{"formula": "CuAl", "sg": "C2/m", "case": "Ni on Al's site, the 2d Al site, cell with β = 125°", "xc": "r²SCAN + defect scattering theory", "remark": "not checked against measurements", "Tr(Δρ0)/(3c) (c → 0) [μΩ cm per at.%]": 6.98, "dρ_0,a/dc (c → 0) [μΩ cm per at.%]": 8.37, "dilute-limit defect resistivity per at.% for current along b [μΩ cm per at.%]": 6.03, "specific residual resistivity along the c axis (dilute limit) [μΩ cm per at.%]": 5.33}
{"formula": "a-Si₃N₄ with an areal density of 4.3 per nm² for NH₂ and 4.3 per nm² for NH", "case": "reaction RuO4 → RuO4* (in which the surface's Si-N bond parts) at a full inhibitor layer of hexafluoroacetylacetone (enol) (bound by Hhfac + NH2* → C5HO2F6* + NH3; 1.7 per nm²), less one molecule per cell,, surface cell area 1.16 nm², p = 10 Pa", "xc": "transition-state theory on rev-vdW-DF2//r²SCAN+rVV10", "remark": "not checked against measurements; a structure isn't fully relaxed; from a constrained structure, not a true saddle; its edge-sharing tetrahedra may be unusually reactive; one patch of a glass that a learned potential made; the final products' energy is unknown; the slab has a lower form; with estimated vibrations", "log10 of the net rate per site in s⁻¹ at 150 °C, ignoring competing reactions": -32.5, "log10 of the net rate per site in s⁻¹ at 250 °C, ignoring competing reactions": -26.1, "log10 of the net rate per site in s⁻¹ at 350 °C, ignoring competing reactions": -21.7}
{"formula": "non-crystalline InGaZnO₄ formed by cooling at 270 kelvin per picosecond", "case": "O atom (bonded to 3 In and 1 Ga at 1.93 to 2.31 Å), defect-free quenched configuration #8", "xc": "r2SCAN meta-GGA", "remark": "such values missed their lab check; a learned potential made the glass", "oxygen-17 quadrupolar coupling C_Q [MHz]": -2.69, "EFG tensor asymmetry": 0.40}
{"formula": "α-cristobalite SiO2(101) with 4.9 single silanols per nm²", "case": "reaction O-Hf(C5H5)(NMe2)2* + O → O-Hf(C5H5)(NMe2)(NMeCH2)* + OH (hydrogen abstraction by a radical; following O-H* + HfCp(NMe2)3 → O-Hf(C5H5)(NMe2)2* + HNMe2; the grafted Hf is bonded to one O of the surface), 1.63 nm² cell", "xc": "r²SCAN+rVV10", "remark": "not checked against measurements", "ΔE_rxn from the separated reactants to the separated products [eV]": -0.68, "energy change from the separated reactants to the separated products, at the energetically preferred site found [eV]": -0.74}
{"formula": "gas-phase reaction WCp(CO)2(NO) → W(CO)2(NO) + Cp", "xc": "a collision-limit estimate on PBE0-D3(BJ)", "remark": "not checked against measurements", "upper limit of log10 k∞ (k∞ in s⁻¹) at 200 °C": -39.1, "upper limit of log10 k∞ (k∞ in s⁻¹) at 300 °C": -28.6, "upper limit of log10 k∞ (k∞ in s⁻¹) at 400 °C": -21.2}
{"formula": "HF adsorbate on a bare m-HfO₂(-111) slab", "case": "coverage 0.76 per nm², reacted: split into F (on Hf) and H (on O), 1 F-H bond opened", "xc": "ωB97M-V//r²SCAN+rVV10", "remark": "not checked against measurements", "reactive adsorption energy from the gas (negative if exothermic) [eV]": -2.23}
{"formula": "Si-for-Al substitution at the Σ3 (112)[1-10] STGB of L1_2 Al₃Sc", "case": "on an Al site at a distance of 3.4 Å from the grain boundary plane, 1 solute atom per 1.64 nm² of boundary", "xc": "r2SCAN meta-GGA", "remark": "not checked against measurements", "ΔE_seg from a substitutional site in bulk Al₃Sc (negative = attractive) [eV]": -0.22}
{"formula": "O_i in a-In-Ga-O (In:Ga = 3:1)", "case": "-1 charge state, O coordinated to one Ga at 1.87 Å and two In at 2.25 and 2.54 Å", "xc": "r2SCAN meta-GGA", "remark": "a learned potential made the glass", "Bader charge of that O [e]": -0.99}